Simulation summary

According to GGA-PBEsol, a neutral Sb vacancy defect (next to 5 Co, 4 Fe and 2 W) in WFeCo2Sb2 in Pmma, #51 (24-atom supercell, referenced to the pure elements) has an E_f of 0.04 eV. According to SCC-DFTB (tight binding), a neutral vacancy in Ag (elemental silver) (27-atom supercell, referenced to the pure elements) has an E_f of 1.35 eV. Experimentally, Ag (Fm-3m) has a vacancy formation energy of 1.1 eV (monovacancy). At the PET-OMat-S (machine-learned potential) level, a neutral K vacancy in KMgAs in P4/nmm (24-atom cell, from the pure elements) shows an E_f of 1.32 eV. According to r²SCAN, a neutral Ga vacancy defect (4-fold site) in Ga2NAs in P3m1, #156 (36-atom supercell, referenced to the pure elements) has an E_f of 1.11 eV. At the LAK level, a neutral Ir vacancy in fcc Ir in Fm-3m (27-atom cell, from the pure elements) (remark: doubtful: it includes the strain energy of another functional's geometry) shows an E_f of 1.41 eV. Experimentally, Ir (Fm-3m) has a vacancy formation energy of 1.97 eV. According to LAK, neutral interstitial P in CaCuP in P63/mmc, #194 (24-atom supercell, referenced to the pure elements) (remark: doubtful: it includes the strain energy of another functional's geometry) has an E_f of 2.39 eV. According to LDA, the neutral H interstitial in C (carbon) in Fmmm, #69 (48-atom supercell, referenced to the pure elements) (remark: doubtful: it includes the strain energy of another functional's geometry) has an E_f of 1.77 eV. At the rev-vdW-DF2 level, a neutral Si vacancy defect (site 2 of 4) in SnSi4Ge5 in Cm, #8 (30-atom supercell, referenced to the pure elements) (remark: doubtful: it includes the strain energy of another functional's geometry) shows an E_f of 2.00 eV. According to MACE-MPA-0 (machine-learned potential), a neutral Cu-on-Sc antisite in ScCuSi in P31m (27-atom cell, from the pure elements) has an E_f of 2.33 eV. According to r²SCAN, a neutral Mo-on-Al antisite defect (next to 8 Al, 2 Mo and 2 Ti) in TiMoAl6 in C2/m, #12 (24-atom supercell, referenced to the pure elements) has an E_f of 1.46 eV. According to r²SCAN, a neutral Cu vacancy defect in Cu3TeS3Cl in R3m, #160 (32-atom supercell, referenced to the pure elements) has an E_f of 0.64 eV. At the LDA level, a neutral Ge vacancy defect in GeTi3O8 in C2/m, #12 (48-atom supercell, referenced to the pure elements) (remark: doubtful: it includes the strain energy of another functional's geometry) shows an E_f of 10.26 eV. According to rVV10, a neutral Se-on-Ge antisite defect in GeSc2Se2Te2 in R3m, #160 (28-atom supercell, referenced to the pure elements) has an E_f of 0.75 eV. At the r²SCAN level, a neutral O vacancy (site 1 of 4) in HfSn3O8 in Pmmm (24-atom cell, from the pure elements) shows an E_f of 4.71 eV. According to PET-OMat-S+D3(BJ) (machine-learned potential), a neutral N vacancy defect (site 3 of 3) in Sc6In2GaN9 in P-31m, #162 (36-atom supercell, referenced to the pure elements) has an E_f of 4.20 eV. At the LDA level, neutral interstitial S in Al4Se3S in Cm, #8 (32-atom supercell, referenced to the pure elements) (remark: doubtful: it includes the strain energy of another functional's geometry) shows an E_f of -1.25 eV. According to PET-OMAD-S (machine-learned potential), a neutral Ti vacancy defect (site 1 of 2) in HfTi3N4 in R-3m, #166 (32-atom supercell, referenced to the pure elements) has an E_f of 3.52 eV. At the PET-MAD-S 1.6 (machine-learned potential) level, a neutral Mg vacancy defect in MgAgSb (magnesium silver antimonide) in I-4m2, #119 (biaxially strained by +1.2% in the (001) plane, supercell of 24 atoms, pure-element chemical potentials) shows an E_f of 1.03 eV. According to PET-OMAD-S (machine-learned potential), a neutral Al vacancy defect (3-fold site) in Ga2Al2N3As in Pm, #6 (32-atom supercell, referenced to the pure elements) has an E_f of 2.70 eV. According to PET-OMAD-S (machine-learned potential), a neutral N vacancy defect (site 2 of 2) in δ-molybdenum mononitride in P63mc, #186 (N-rich limit, 32-atom supercell) has an E_f of 2.21 eV. According to PET-OMat-S (machine-learned potential), a neutral C vacancy defect in 2H-silicon carbide in P63mc, #186 (-0.75% biaxial (0001) strain, 48-atom supercell, Si-rich conditions) has an E_f of 3.09 eV. At the PET-OMAD-S (machine-learned potential) level, a neutral Bi vacancy (site 2 of 4) in Bi4P2Te5Se in P3m1 (36-atom cell, from the pure elements) shows an E_f of 0.96 eV. At the GGA-PBE level, a neutral Pd vacancy defect in pyrite-type palladium diarsenide (As-rich limit, 24-atom supercell) shows an E_f of 2.30 eV. According to MACE-MPA-0+D3(BJ) (machine-learned potential), a neutral P vacancy defect (next to 3 Ga and 1 P) in Ga2AlP3 in P-1, #2 (24-atom supercell, referenced to the pure elements) has an E_f of 2.19 eV.